## Np2BiNa3Se6 (C2/m)
r2SCAN+rVV10 results
mh* along a: 4.0 m_0